{"compound": "AlInP2", "space_group": "P-4m2", "method": "PBE+D3(BJ)", "remark": "doubtful: it includes the strain energy of another functional's geometry", "alloy formation enthalpy from the F-43m parent compounds AlP and InP [meV per atom]": 13.28}
{"compound": "cubic Al3InP4", "space_group": "P-43m", "method": "MS2", "remark": "doubtful: it includes the strain energy of another functional's geometry", "alloy formation enthalpy from the F-43m parent compounds AlP and InP [meV per atom]": 11.86}